Calculations on AgSbTe2 [R-3m, rhombohedral] with PET-OMAD-S (machine-learned potential) (remark: without LO-TO splitting) yield an ω_max(Γ) of 147 cm⁻¹.
With r2SCANh, we obtain for Br6Cs2Pb [Fm-3m, cubic] (on the lattice of Cs2TiBr6) a calculated band-gap energy of 1.10 eV.
With r2SCAN meta-GGA, we obtain for Al3Ga2 [R-3m, rhombohedral] a volume of 16.4 Å3/atom.
With AM05, we obtain for In3Nb5 [Cmmm, orthorhombic] a near-Fermi-level density of states (DOS, window half-width ≈ 0.2 eV) of 0.660 states/eV per atom.
With TM, we obtain for Rh2Ga2Ge [P-3m1] (remark: doubtful: the cell isn't fully relaxed) a ΔH_f of -0.53 eV per atom.
With r2SCAN+rVV10, we obtain for InPbCrF6 [P3] a volume of 14.5 Å3/atom.
With DFT (PBEsol), we obtain for MgSe2Te2Zn3 [P3m1, trigonal] a volume of 26.3 Å3/atom.
Calculations on In2Mn [P4/mmm, tetragonal] with PET-OMat-S (machine-learned potential) yield a K_0 of 135 GPa.
With r2SCAN meta-GGA, we obtain for Pd8Zn [I4/mmm, tetragonal] a near-Fermi-level density of states (DOS, window half-width ≈ 0.2 eV) of 1.184 states/eV per atom.
With HSE06 hybrid DFT, we obtain for Sc2TiZn [P4/mmm, tetragonal] a calculated band-gap energy of 0.00 eV.
With r2SCAN meta-GGA, we obtain for AlAs2Ga3P2 [R3m, rhombohedral] (+2% biaxial strain in the (11-20) plane) a strain component in the direction normal to (11-20) of -0.954 %.
With r2SCAN+rVV10, we obtain for Si3Sn [P3m1, trigonal] a volume of 23.3 Å3/atom.
Calculations on CH4 [I-43m, cubic] (at 1 GPa) with r2SCAN+D3(BJ) (remark: without LO-TO splitting) yield an ω_max(Γ) of 3168 cm⁻¹.
Calculations on CuSe3SnY [Ama2, orthorhombic] with DFT (PBEsol) yield a volume of 22.8 Å3/atom.
With r2SCAN meta-GGA, we obtain for O4SnTi [Cmmm, orthorhombic] a calculated minimum direct band gap of 2.196 eV.
With DFT (PBEsol), we obtain for GeTi3 [I4/mmm, tetragonal] a K_0 of 135 GPa.